When orthorhombic KIn(SeO₃)₂ (space group #62) is calculated with r²SCAN shifted to the HSE06 gap, the refractive index at long wavelengths is 1.80, the electronic permittivity is 3.25, the refractive index at 589 nm is 1.84, the birefringence at long wavelengths is 0.100, the birefringence at 589 nm is 0.108 and the Abbe number is 36.
When Rb3In(IO3)6 (space group P-1) is calculated with r²SCAN shifted to the HSE06 gap, the refractive index at long wavelengths is 1.91, the electronic permittivity is 3.65, the refractive index at 589 nm is 1.96, the birefringence at long wavelengths is 0.101, the birefringence at 589 nm is 0.111 and the Abbe number is 25.
We ran r²SCAN+U shifted to the HSE06 gap on triclinic CoMn₂V₃(PO₄)₆ (space group #1) and found that its refractive index at long wavelengths is 1.99, its electronic permittivity is 3.96, its refractive index at 589 nm is 2.11, its birefringence at long wavelengths is 0.081, its birefringence at 589 nm is 0.211 and its onset of direct absorption at 1 per μm is 1.38 eV.
We ran r²SCAN+rVV10 shifted to the HSE06 gap on cubic Cs₂CaSnCl₆ (space group #225) and found that its refractive index at long wavelengths is 1.79, its electronic permittivity is 3.20, its refractive index at 589 nm is 1.83, its Abbe number is 24, its onset of direct absorption at 1 per μm is 4.46 eV and its theoretical onset above band gap is 0.00 eV.